HSE06 hybrid DFT predicts that a (100)-oriented surface of FInO3Se (P-1, No. 2) (8.2-Å-thick slab) has a theoretical minimum direct energy gap of 4.879 eV.